Computed values

CuO [P42/mmc, tetragonal], temperature: 300, mass of: O, mass: 63.5 by Boltzmann equation in r2SCAN+U, with O's mass set to 63.5 (remark: without scattering by spins) → κ_l,avg (300 K, BTE, r2SCAN+U, mass of one element modified) 34.61 W m⁻¹ K⁻¹, lattice thermal conductivity along the most conductive direction at room temperature from the Boltzmann transport equation (r2SCAN+U, atomic mass of one element changed) 41.48 W m⁻¹ K⁻¹, smallest principal value of the lattice thermal conductivity tensor at room temperature from the Boltzmann transport equation with r²SCAN+U and a modified mass for one element 20.87 W m⁻¹ K⁻¹, κ_L,max/κ_L,min at room temperature with the mass of one element modified (r²SCAN+U, BTE) 1.99, average isotopically pure lattice thermal conductivity at room temperature (BTE, r2SCAN+U, atomic mass of one element modified) 35.03 W m⁻¹ K⁻¹, κ_lat(300 K) along the a axis from the BTE with r2SCAN+U force constants and mass substitution on one element 41.48 W m⁻¹ K⁻¹
normal spinel Mg2TiO4, temperature: 300, mass of: Mg, mass: 65.4 by Boltzmann equation in r2SCAN+U, with Mg's mass set to 65.4 → κ_l,avg (300 K, BTE, r2SCAN+U, mass of one element modified) 19.56 W m⁻¹ K⁻¹, lattice thermal conductivity along the most conductive direction at room temperature from the Boltzmann transport equation (r2SCAN+U, atomic mass of one element changed) 19.56 W m⁻¹ K⁻¹, smallest principal value of the lattice thermal conductivity tensor at room temperature from the Boltzmann transport equation with r²SCAN+U and a modified mass for one element 19.56 W m⁻¹ K⁻¹, κ_L,max/κ_L,min at room temperature with the mass of one element modified (r²SCAN+U, BTE) 1.00, average isotopically pure lattice thermal conductivity at room temperature (BTE, r2SCAN+U, atomic mass of one element modified) 20.02 W m⁻¹ K⁻¹, mean fractional linewidth ⟨Γ/ω⟩ at room temperature from the phonon BTE (r2SCAN+U, one element assigned a different mass) 1.35 %
delafossite AgFeO2 [R-3m, rhombohedral], temperature: 300, mass of: Ag, mass: 23.0 by Boltzmann equation in r2SCAN+U, with Ag's mass set to 23 (remark: without scattering by spins) → κ_l,avg (300 K, BTE, r2SCAN+U, mass of one element modified) 23.09 W m⁻¹ K⁻¹, lattice thermal conductivity along the most conductive direction at room temperature from the Boltzmann transport equation (r2SCAN+U, atomic mass of one element changed) 28.28 W m⁻¹ K⁻¹, smallest principal value of the lattice thermal conductivity tensor at room temperature from the Boltzmann transport equation with r²SCAN+U and a modified mass for one element 20.50 W m⁻¹ K⁻¹, κ_L,max/κ_L,min at room temperature with the mass of one element modified (r²SCAN+U, BTE) 1.38, average isotopically pure lattice thermal conductivity at room temperature (BTE, r2SCAN+U, atomic mass of one element modified) 23.21 W m⁻¹ K⁻¹, κ_lat(300 K) along the a axis from the BTE with r2SCAN+U force constants and mass substitution on one element 20.50 W m⁻¹ K⁻¹
Ni2SiO4 [Fd-3m, cubic], temperature: 300, mass of: Ni, mass: 24.3 by Boltzmann equation in r2SCAN+U, with Ni's mass set to 24.3 (remark: without scattering by spins) → κ_l,avg (300 K, BTE, r2SCAN+U, mass of one element modified) 38.05 W m⁻¹ K⁻¹, lattice thermal conductivity along the most conductive direction at room temperature from the Boltzmann transport equation (r2SCAN+U, atomic mass of one element changed) 38.05 W m⁻¹ K⁻¹, smallest principal value of the lattice thermal conductivity tensor at room temperature from the Boltzmann transport equation with r²SCAN+U and a modified mass for one element 38.05 W m⁻¹ K⁻¹, κ_L,max/κ_L,min at room temperature with the mass of one element modified (r²SCAN+U, BTE) 1.00, average isotopically pure lattice thermal conductivity at room temperature (BTE, r2SCAN+U, atomic mass of one element modified) 39.00 W m⁻¹ K⁻¹, κ_lat(300 K) along the a axis from the BTE with r2SCAN+U force constants and mass substitution on one element 38.05 W m⁻¹ K⁻¹
MoO(OH) [Pmn21, orthorhombic], temperature: 300, mass of: H, mass: 16.0 by Boltzmann equation in r2SCAN+U, with H's mass set to 16 (remark: without scattering by spins) → κ_l,avg (300 K, BTE, r2SCAN+U, mass of one element modified) 26.52 W m⁻¹ K⁻¹, lattice thermal conductivity along the most conductive direction at room temperature from the Boltzmann transport equation (r2SCAN+U, atomic mass of one element changed) 28.33 W m⁻¹ K⁻¹, smallest principal value of the lattice thermal conductivity tensor at room temperature from the Boltzmann transport equation with r²SCAN+U and a modified mass for one element 24.97 W m⁻¹ K⁻¹, κ_L,max/κ_L,min at room temperature with the mass of one element modified (r²SCAN+U, BTE) 1.13, average isotopically pure lattice thermal conductivity at room temperature (BTE, r2SCAN+U, atomic mass of one element modified) 27.71 W m⁻¹ K⁻¹, κ_lat(300 K) along the a axis from the BTE with r2SCAN+U force constants and mass substitution on one element 26.26 W m⁻¹ K⁻¹
Cs2Mo4O13 [R3, rhombohedral], temperature: 300, mass of: Cs, mass: 204.4 by Boltzmann equation in r2SCAN+U, with Cs's mass set to 204.4 → κ_l,avg (300 K, BTE, r2SCAN+U, mass of one element modified) 1.11 W m⁻¹ K⁻¹, lattice thermal conductivity along the most conductive direction at room temperature from the Boltzmann transport equation (r2SCAN+U, atomic mass of one element changed) 1.42 W m⁻¹ K⁻¹, smallest principal value of the lattice thermal conductivity tensor at room temperature from the Boltzmann transport equation with r²SCAN+U and a modified mass for one element 0.48 W m⁻¹ K⁻¹, κ_L,max/κ_L,min at room temperature with the mass of one element modified (r²SCAN+U, BTE) 2.93, average isotopically pure lattice thermal conductivity at room temperature (BTE, r2SCAN+U, atomic mass of one element modified) 1.11 W m⁻¹ K⁻¹, mean fractional linewidth ⟨Γ/ω⟩ at room temperature from the phonon BTE (r2SCAN+U, one element assigned a different mass) 2.80 %
TaMoO4 [I41md], temperature: 300, mass of: Ta, mass: 69.7 by Boltzmann equation in r2SCAN+U, with Ta's mass set to 69.7 (remark: without scattering by spins) → κ_l,avg (300 K, BTE, r2SCAN+U, mass of one element modified) 19.42 W m⁻¹ K⁻¹, lattice thermal conductivity along the most conductive direction at room temperature from the Boltzmann transport equation (r2SCAN+U, atomic mass of one element changed) 22.98 W m⁻¹ K⁻¹, smallest principal value of the lattice thermal conductivity tensor at room temperature from the Boltzmann transport equation with r²SCAN+U and a modified mass for one element 17.64 W m⁻¹ K⁻¹, κ_L,max/κ_L,min at room temperature with the mass of one element modified (r²SCAN+U, BTE) 1.30, average isotopically pure lattice thermal conductivity at room temperature (BTE, r2SCAN+U, atomic mass of one element modified) 19.81 W m⁻¹ K⁻¹, κ_lat(300 K) along the a axis from the BTE with r2SCAN+U force constants and mass substitution on one element 17.64 W m⁻¹ K⁻¹
Fe2Ga2As2O9 [Pbam, orthorhombic], temperature: 300, mass of: Ga, mass: 27.0 by Boltzmann equation in r2SCAN+U, with Ga's mass set to 27 (remark: without scattering by spins) → κ_l,avg (300 K, BTE, r2SCAN+U, mass of one element modified) 6.74 W m⁻¹ K⁻¹, lattice thermal conductivity along the most conductive direction at room temperature from the Boltzmann transport equation (r2SCAN+U, atomic mass of one element changed) 8.88 W m⁻¹ K⁻¹, smallest principal value of the lattice thermal conductivity tensor at room temperature from the Boltzmann transport equation with r²SCAN+U and a modified mass for one element 4.60 W m⁻¹ K⁻¹, κ_L,max/κ_L,min at room temperature with the mass of one element modified (r²SCAN+U, BTE) 1.93, average isotopically pure lattice thermal conductivity at room temperature (BTE, r2SCAN+U, atomic mass of one element modified) 6.80 W m⁻¹ K⁻¹, κ_lat(300 K) along the a axis from the BTE with r2SCAN+U force constants and mass substitution on one element 4.60 W m⁻¹ K⁻¹
Mn2SiO4 [Fd-3m, cubic], temperature: 300, mass of: Mn, mass: 27.0 by Boltzmann equation in r2SCAN+U, with Mn's mass set to 27 (remark: without scattering by spins) → κ_l,avg (300 K, BTE, r2SCAN+U, mass of one element modified) 9.35 W m⁻¹ K⁻¹, lattice thermal conductivity along the most conductive direction at room temperature from the Boltzmann transport equation (r2SCAN+U, atomic mass of one element changed) 9.35 W m⁻¹ K⁻¹, smallest principal value of the lattice thermal conductivity tensor at room temperature from the Boltzmann transport equation with r²SCAN+U and a modified mass for one element 9.35 W m⁻¹ K⁻¹, κ_L,max/κ_L,min at room temperature with the mass of one element modified (r²SCAN+U, BTE) 1.00, average isotopically pure lattice thermal conductivity at room temperature (BTE, r2SCAN+U, atomic mass of one element modified) 9.38 W m⁻¹ K⁻¹, κ_lat(300 K) along the a axis from the BTE with r2SCAN+U force constants and mass substitution on one element 9.35 W m⁻¹ K⁻¹
CsNiO2 [P-1, triclinic], temperature: 300, mass of: Cs, mass: 39.0 by Boltzmann equation in r2SCAN+U, with Cs's mass set to 39 (remark: without scattering by spins) → κ_l,avg (300 K, BTE, r2SCAN+U, mass of one element modified) 3.29 W m⁻¹ K⁻¹, lattice thermal conductivity along the most conductive direction at room temperature from the Boltzmann transport equation (r2SCAN+U, atomic mass of one element changed) 7.06 W m⁻¹ K⁻¹, smallest principal value of the lattice thermal conductivity tensor at room temperature from the Boltzmann transport equation with r²SCAN+U and a modified mass for one element 1.23 W m⁻¹ K⁻¹, κ_L,max/κ_L,min at room temperature with the mass of one element modified (r²SCAN+U, BTE) 5.75, average isotopically pure lattice thermal conductivity at room temperature (BTE, r2SCAN+U, atomic mass of one element modified) 3.38 W m⁻¹ K⁻¹, κ_lat(300 K) along the a axis from the BTE with r2SCAN+U force constants and mass substitution on one element 1.48 W m⁻¹ K⁻¹
CuPtO2 [Pmna, orthorhombic], temperature: 300, mass of: Pt, mass: 106.4 by Boltzmann equation in r2SCAN+U, with Pt's mass set to 106.4 (remark: without scattering by spins) → κ_l,avg (300 K, BTE, r2SCAN+U, mass of one element modified) 49.56 W m⁻¹ K⁻¹, lattice thermal conductivity along the most conductive direction at room temperature from the Boltzmann transport equation (r2SCAN+U, atomic mass of one element changed) 52.23 W m⁻¹ K⁻¹, smallest principal value of the lattice thermal conductivity tensor at room temperature from the Boltzmann transport equation with r²SCAN+U and a modified mass for one element 44.34 W m⁻¹ K⁻¹, κ_L,max/κ_L,min at room temperature with the mass of one element modified (r²SCAN+U, BTE) 1.18, average isotopically pure lattice thermal conductivity at room temperature (BTE, r2SCAN+U, atomic mass of one element modified) 50.63 W m⁻¹ K⁻¹, κ_lat(300 K) along the a axis from the BTE with r2SCAN+U force constants and mass substitution on one element 52.11 W m⁻¹ K⁻¹
CuAuO2 [P21/c, monoclinic], temperature: 300, mass of: Au, mass: 63.5 by Boltzmann equation in r2SCAN+U, with Au's mass set to 63.5 → κ_l,avg (300 K, BTE, r2SCAN+U, mass of one element modified) 12.07 W m⁻¹ K⁻¹, lattice thermal conductivity along the most conductive direction at room temperature from the Boltzmann transport equation (r2SCAN+U, atomic mass of one element changed) 15.55 W m⁻¹ K⁻¹, smallest principal value of the lattice thermal conductivity tensor at room temperature from the Boltzmann transport equation with r²SCAN+U and a modified mass for one element 9.74 W m⁻¹ K⁻¹, κ_L,max/κ_L,min at room temperature with the mass of one element modified (r²SCAN+U, BTE) 1.60, average isotopically pure lattice thermal conductivity at room temperature (BTE, r2SCAN+U, atomic mass of one element modified) 12.24 W m⁻¹ K⁻¹, mean fractional linewidth ⟨Γ/ω⟩ at room temperature from the phonon BTE (r2SCAN+U, one element assigned a different mass) 1.04 %
Mn2HfO6 [P-31m, trigonal], temperature: 300, mass of: Hf, mass: 91.2 by Boltzmann equation in r2SCAN+U, with Hf's mass set to 91.2 (remark: without scattering by spins) → κ_l,avg (300 K, BTE, r2SCAN+U, mass of one element modified) 23.05 W m⁻¹ K⁻¹, lattice thermal conductivity along the most conductive direction at room temperature from the Boltzmann transport equation (r2SCAN+U, atomic mass of one element changed) 24.22 W m⁻¹ K⁻¹, smallest principal value of the lattice thermal conductivity tensor at room temperature from the Boltzmann transport equation with r²SCAN+U and a modified mass for one element 20.71 W m⁻¹ K⁻¹, κ_L,max/κ_L,min at room temperature with the mass of one element modified (r²SCAN+U, BTE) 1.17, average isotopically pure lattice thermal conductivity at room temperature (BTE, r2SCAN+U, atomic mass of one element modified) 23.14 W m⁻¹ K⁻¹, κ_lat(300 K) along the a axis from the BTE with r2SCAN+U force constants and mass substitution on one element 24.22 W m⁻¹ K⁻¹
MgNiO2 [R-3m, rhombohedral], temperature: 300, mass of: Mg, mass: 58.7 by Boltzmann equation in r2SCAN+U, with Mg's mass set to 58.7 (remark: without scattering by spins) → κ_l,avg (300 K, BTE, r2SCAN+U, mass of one element modified) 25.62 W m⁻¹ K⁻¹, lattice thermal conductivity along the most conductive direction at room temperature from the Boltzmann transport equation (r2SCAN+U, atomic mass of one element changed) 26.49 W m⁻¹ K⁻¹, smallest principal value of the lattice thermal conductivity tensor at room temperature from the Boltzmann transport equation with r²SCAN+U and a modified mass for one element 25.19 W m⁻¹ K⁻¹, κ_L,max/κ_L,min at room temperature with the mass of one element modified (r²SCAN+U, BTE) 1.05, average isotopically pure lattice thermal conductivity at room temperature (BTE, r2SCAN+U, atomic mass of one element modified) 26.72 W m⁻¹ K⁻¹, κ_lat(300 K) along the a axis from the BTE with r2SCAN+U force constants and mass substitution on one element 25.19 W m⁻¹ K⁻¹
ordered W0.5Mo0.5O2 [Cmmm, orthorhombic], temperature: 300, mass of: Mo, mass: 45.0 by Boltzmann equation in r2SCAN+U, with Mo's mass set to 45 (remark: without scattering by spins) → κ_l,avg (300 K, BTE, r2SCAN+U, mass of one element modified) 39.52 W m⁻¹ K⁻¹, lattice thermal conductivity along the most conductive direction at room temperature from the Boltzmann transport equation (r2SCAN+U, atomic mass of one element changed) 64.84 W m⁻¹ K⁻¹, smallest principal value of the lattice thermal conductivity tensor at room temperature from the Boltzmann transport equation with r²SCAN+U and a modified mass for one element 25.37 W m⁻¹ K⁻¹, κ_L,max/κ_L,min at room temperature with the mass of one element modified (r²SCAN+U, BTE) 2.56, average isotopically pure lattice thermal conductivity at room temperature (BTE, r2SCAN+U, atomic mass of one element modified) 40.28 W m⁻¹ K⁻¹, κ_lat(300 K) along the a axis from the BTE with r2SCAN+U force constants and mass substitution on one element 25.37 W m⁻¹ K⁻¹
Pt2TiO6 [P42/mnm, tetragonal], temperature: 300, mass of: Pt, mass: 47.9 by Boltzmann equation in r2SCAN+U, with Pt's mass set to 47.9 → κ_l,avg (300 K, BTE, r2SCAN+U, mass of one element modified) 32.59 W m⁻¹ K⁻¹, lattice thermal conductivity along the most conductive direction at room temperature from the Boltzmann transport equation (r2SCAN+U, atomic mass of one element changed) 38.25 W m⁻¹ K⁻¹, smallest principal value of the lattice thermal conductivity tensor at room temperature from the Boltzmann transport equation with r²SCAN+U and a modified mass for one element 29.76 W m⁻¹ K⁻¹, κ_L,max/κ_L,min at room temperature with the mass of one element modified (r²SCAN+U, BTE) 1.29, average isotopically pure lattice thermal conductivity at room temperature (BTE, r2SCAN+U, atomic mass of one element modified) 33.07 W m⁻¹ K⁻¹, mean fractional linewidth ⟨Γ/ω⟩ at room temperature from the phonon BTE (r2SCAN+U, one element assigned a different mass) 0.72 %
KCuO2 [Cmcm, orthorhombic], temperature: 300, mass of: K, mass: 14.0 by Boltzmann equation in r2SCAN+U, with K's mass set to 14 → κ_l,avg (300 K, BTE, r2SCAN+U, mass of one element modified) 7.59 W m⁻¹ K⁻¹, lattice thermal conductivity along the most conductive direction at room temperature from the Boltzmann transport equation (r2SCAN+U, atomic mass of one element changed) 16.47 W m⁻¹ K⁻¹, smallest principal value of the lattice thermal conductivity tensor at room temperature from the Boltzmann transport equation with r²SCAN+U and a modified mass for one element 2.46 W m⁻¹ K⁻¹, κ_L,max/κ_L,min at room temperature with the mass of one element modified (r²SCAN+U, BTE) 6.69, average isotopically pure lattice thermal conductivity at room temperature (BTE, r2SCAN+U, atomic mass of one element modified) 7.65 W m⁻¹ K⁻¹, mean fractional linewidth ⟨Γ/ω⟩ at room temperature from the phonon BTE (r2SCAN+U, one element assigned a different mass) 2.59 %
AlCrO2(OH)2 [Pm, monoclinic], temperature: 300, grain: 20, mass of: Al, mass: 52.0 by Boltzmann equation in r2SCAN+U, with Al's mass set to 52 (remark: without scattering by spins) → κ_l,avg (300 K, BTE, r2SCAN+U, mass of one element modified) 28.03 W m⁻¹ K⁻¹, lattice thermal conductivity along the most conductive direction at room temperature from the Boltzmann transport equation (r2SCAN+U, atomic mass of one element changed) 33.50 W m⁻¹ K⁻¹, smallest principal value of the lattice thermal conductivity tensor at room temperature from the Boltzmann transport equation with r²SCAN+U and a modified mass for one element 23.19 W m⁻¹ K⁻¹, κ_L,max/κ_L,min at room temperature with the mass of one element modified (r²SCAN+U, BTE) 1.44, average isotopically pure lattice thermal conductivity at room temperature (BTE, r2SCAN+U, atomic mass of one element modified) 28.17 W m⁻¹ K⁻¹, κ_lat(300 K) along the a axis from the BTE with r2SCAN+U force constants and mass substitution on one element 27.35 W m⁻¹ K⁻¹
Cs2Ni2Mo3O12 [P213, cubic], temperature: 300, mass of: Cs, mass: 23.0 by Boltzmann equation in r2SCAN+U, with Cs's mass set to 23 (remark: without scattering by spins) → κ_l,avg (300 K, BTE, r2SCAN+U, mass of one element modified) 1.02 W m⁻¹ K⁻¹, lattice thermal conductivity along the most conductive direction at room temperature from the Boltzmann transport equation (r2SCAN+U, atomic mass of one element changed) 1.02 W m⁻¹ K⁻¹, smallest principal value of the lattice thermal conductivity tensor at room temperature from the Boltzmann transport equation with r²SCAN+U and a modified mass for one element 1.02 W m⁻¹ K⁻¹, κ_L,max/κ_L,min at room temperature with the mass of one element modified (r²SCAN+U, BTE) 1.00, average isotopically pure lattice thermal conductivity at room temperature (BTE, r2SCAN+U, atomic mass of one element modified) 1.02 W m⁻¹ K⁻¹, κ_lat(300 K) along the a axis from the BTE with r2SCAN+U force constants and mass substitution on one element 1.02 W m⁻¹ K⁻¹
Mg2Ni3O8 [C2/m, monoclinic], temperature: 300, mass of: Mg, mass: 55.0 by Boltzmann equation in r2SCAN+U, with Mg's mass set to 55 → κ_l,avg (300 K, BTE, r2SCAN+U, mass of one element modified) 19.05 W m⁻¹ K⁻¹, lattice thermal conductivity along the most conductive direction at room temperature from the Boltzmann transport equation (r2SCAN+U, atomic mass of one element changed) 22.47 W m⁻¹ K⁻¹, smallest principal value of the lattice thermal conductivity tensor at room temperature from the Boltzmann transport equation with r²SCAN+U and a modified mass for one element 13.27 W m⁻¹ K⁻¹, κ_L,max/κ_L,min at room temperature with the mass of one element modified (r²SCAN+U, BTE) 1.69, average isotopically pure lattice thermal conductivity at room temperature (BTE, r2SCAN+U, atomic mass of one element modified) 19.67 W m⁻¹ K⁻¹, mean fractional linewidth ⟨Γ/ω⟩ at room temperature from the phonon BTE (r2SCAN+U, one element assigned a different mass) 0.79 %